Compound & Symmetry & System & Functional & Remark & Result \\
\hline
USiS & No. 129 & - & MACE-MPA-0 (machine-learned potential) & - & modulus of rigidity (Hill average) 66.16 GPa; Hill Young's modulus E$_H$ 155.1 GPa; c$_{11}$ 210.2 GPa; c$_{12}$ 116.2 GPa; c$_{13}$ 23.34 GPa; c$_{33}$ 83.95 GPa \\
CsAgBr$_2$Cl & No. 139 & - & PBEsol & - & modulus of rigidity (Hill average) 12.51 GPa; Hill Young's modulus E$_H$ 33.22 GPa; c$_{11}$ 49.62 GPa; c$_{12}$ 36.81 GPa; c$_{13}$ 17.64 GPa; c$_{33}$ 49.45 GPa \\
W$_4$Ni$_3$ & No. 191 & - & EAM (force field) & - & modulus of rigidity (Hill average) 98.00 GPa; Hill Young's modulus E$_H$ 254.4 GPa; c$_{11}$ 391.8 GPa; c$_{12}$ 160.4 GPa; c$_{13}$ 106.3 GPa; c$_{33}$ 367.1 GPa \\
Ag$_4$In$_3$Sn$_2$Sb & No. 156 & - & SevenNet-l3i5 (machine-learned potential) & - & modulus of rigidity (Hill average) 8.04 GPa; Hill Young's modulus E$_H$ 23.01 GPa; c$_{11}$ 59.39 GPa; c$_{12}$ 52.24 GPa; c$_{13}$ 49.01 GPa; c$_{33}$ 84.58 GPa \\
GdScCu$_4$ & No. 58 & - & SevenNet-l3i5 (machine-learned potential) & - & modulus of rigidity (Hill average) 18.26 GPa; Hill Young's modulus E$_H$ 51.26 GPa; maximum phonon frequency at Γ (simulation cell) 207.4 cm-1; energy per atom referenced to the Pmna atomic arrangement 2.042 meV per atom; isotropic Poisson ratio (VRH) 0.404; longitudinal acoustic velocity (polycrystalline average) 3.891 km/s \\
Sr$_2$MgAl$_3$ & No. 8 & - & MACE-MPA-0 (machine-learned potential) & - & modulus of rigidity (Hill average) 22.19 GPa; Hill Young's modulus E$_H$ 55.74 GPa; isotropic Poisson ratio (VRH) 0.256; longitudinal acoustic velocity (polycrystalline average) 4.816 km/s; polycrystalline transverse sound velocity 2.759 km/s; Debye temperature Θ$_D$ from the average sound velocity 305.6 K \\
HgCd2SSe2 & Cm & - & PBEsol & - & modulus of rigidity (Hill average) 15.51 GPa; Hill Young's modulus E$_H$ 42.51 GPa; isotropic Poisson ratio (VRH) 0.370; longitudinal acoustic velocity (polycrystalline average) 3.465 km/s; polycrystalline transverse sound velocity 1.572 km/s; Debye temperature Θ$_D$ from the average sound velocity 175.6 K \\
Sr2CaCoS6 & P21/c & on the lattice of Sr2CaIrS6 & PET-OMat-S (machine-learned potential) & - & modulus of rigidity (Hill average) 19.26 GPa; Hill Young's modulus E$_H$ 50.45 GPa; isotropic Poisson ratio (VRH) 0.310; longitudinal acoustic velocity (polycrystalline average) 4.554 km/s; polycrystalline transverse sound velocity 2.392 km/s; Debye temperature Θ$_D$ from the average sound velocity 280.0 K \\
W$_7$Ni & No. 139 & - & MACE-MPA-0 (machine-learned potential) & - & modulus of rigidity (Hill average) 93.26 GPa; Hill Young's modulus E$_H$ 253.0 GPa; c$_{11}$ 436.2 GPa; c$_{12}$ 210.1 GPa; c$_{13}$ 240.5 GPa; c$_{33}$ 390.3 GPa \\
BaIn$_2$O$_4$ & No. 166 & on the lattice of BaBi2O4 & rev-vdW-DF2 & - & modulus of rigidity (Hill average) 24.04 GPa; Hill Young's modulus E$_H$ 57.96 GPa; c$_{11}$ 48.78 GPa; c$_{12}$ 10.24 GPa; c$_{13}$ 22.17 GPa \\
Ni$_3$Co$_4$Al & No. 123 & - & MACE-MPA-0 (machine-learned potential) & - & modulus of rigidity (Hill average) 86.96 GPa; Hill Young's modulus E$_H$ 226.3 GPa; c$_{11}$ 272.7 GPa; c$_{12}$ 181.0 GPa; c$_{13}$ 146.4 GPa; c$_{33}$ 233.1 GPa \\
V$_2$AuAl & No. 139 & on the lattice of Ta2AuAl & PET-MAD-S 1.6 (machine-learned potential) & - & modulus of rigidity (Hill average) 54.11 GPa; Hill Young's modulus E$_H$ 137.2 GPa; c$_{11}$ 143.7 GPa; c$_{12}$ 94.25 GPa; c$_{13}$ 57.41 GPa; c$_{33}$ 180.5 GPa \\
CaSn2 & R-3m & - & PET-MAD-S 1.6 (machine-learned potential) & - & modulus of rigidity (Hill average) 28.64 GPa; Hill Young's modulus E$_H$ 68.89 GPa; c$_{11}$ 72.67 GPa; c$_{12}$ 16.64 GPa; c$_{13}$ 23.55 GPa; c$_{33}$ 75.23 GPa \\
BaRh$_3$Ni$_2$ & No. 191 & - & PET-OMat-S (machine-learned potential) & - & modulus of rigidity (Hill average) 48.81 GPa; Hill Young's modulus E$_H$ 129.2 GPa; c$_{11}$ 167.3 GPa; c$_{12}$ 81.17 GPa; c$_{13}$ 102.8 GPa; c$_{33}$ 202.6 GPa \\
Sc$_5$Co$_4$In & No. 123 & - & LDA & doubtful & modulus of rigidity (Hill average) 52.94 GPa; Hill Young's modulus E$_H$ 138.3 GPa; c$_{11}$ 207.1 GPa; c$_{12}$ 75.45 GPa; c$_{13}$ 83.77 GPa; c$_{33}$ 172.0 GPa \\
Co$_3$AgCu$_4$ & No. 10 & - & PET-OMat-S (machine-learned potential) & - & modulus of rigidity (Hill average) 54.81 GPa; Hill Young's modulus E$_H$ 146.2 GPa; isotropic Poisson ratio (VRH) 0.333; longitudinal acoustic velocity (polycrystalline average) 4.901 km/s; polycrystalline transverse sound velocity 2.451 km/s; Debye temperature Θ$_D$ from the average sound velocity 355.0 K \\
Zn2Sn2HgTe5 & P1 & - & PET-OMAD-S (machine-learned potential) & - & modulus of rigidity (Hill average) 12.33 GPa; Hill Young's modulus E$_H$ 31.83 GPa; isotropic Poisson ratio (VRH) 0.290; longitudinal acoustic velocity (polycrystalline average) 2.505 km/s; polycrystalline transverse sound velocity 1.362 km/s; Debye temperature Θ$_D$ from the average sound velocity 145.4 K \\
ZrFeRhTl & No. 216 & - & MACE-MPA-0 (machine-learned potential) & - & modulus of rigidity (Hill average) 45.99 GPa; Hill Young's modulus E$_H$ 124.0 GPa; c$_{11}$ 157.6 GPa; c$_{12}$ 124.9 GPa; c$_{44}$ 89.08 GPa; isotropic Poisson ratio (VRH) 0.348 \\
RuCu$_3$Al$_3$ & No. 160 & - & PET-OMat-S (machine-learned potential) & - & modulus of rigidity (Hill average) 45.77 GPa; Hill Young's modulus E$_H$ 122.2 GPa; c$_{11}$ 185.8 GPa; c$_{12}$ 95.45 GPa; c$_{13}$ 75.12 GPa; c$_{33}$ 250.8 GPa \\
Ru2NiAl4 & R-3m & - & MACE-MPA-0 (machine-learned potential) & - & modulus of rigidity (Hill average) 72.23 GPa; Hill Young's modulus E$_H$ 188.8 GPa; c$_{11}$ 278.0 GPa; c$_{12}$ 112.1 GPa; c$_{13}$ 113.9 GPa; c$_{33}$ 232.9 GPa \\
TaZr$_2$C & No. 65 & on the lattice of TaTi2C & PET-OMat-S (machine-learned potential) & - & modulus of rigidity (Hill average) 69.98 GPa; Hill Young's modulus E$_H$ 193.3 GPa; isotropic Poisson ratio (VRH) 0.381; longitudinal acoustic velocity (polycrystalline average) 5.824 km/s; polycrystalline transverse sound velocity 2.551 km/s; Debye temperature Θ$_D$ from the average sound velocity 351.8 K \\
ScHfAu$_4$ & No. 12 & - & PET-OMat-S (machine-learned potential) & - & modulus of rigidity (Hill average) 55.17 GPa; Hill Young's modulus E$_H$ 145.7 GPa; isotropic Poisson ratio (VRH) 0.320; longitudinal acoustic velocity (polycrystalline average) 3.730 km/s; polycrystalline transverse sound velocity 1.918 km/s; Debye temperature Θ$_D$ from the average sound velocity 241.1 K \\
Hf2PdSi2 & P4/mbm & - & SevenNet-l3i5 (machine-learned potential) & - & modulus of rigidity (Hill average) 66.63 GPa; Hill Young's modulus E$_H$ 174.4 GPa; c$_{11}$ 221.1 GPa; c$_{12}$ 130.2 GPa; c$_{13}$ 114.1 GPa; c$_{33}$ 209.1 GPa \\
PdSnSe$_4$ & No. 12 & started as C2/m & rVV10 & - & modulus of rigidity (Hill average) 18.06 GPa; Hill Young's modulus E$_H$ 47.85 GPa; isotropic Poisson ratio (VRH) 0.325 \\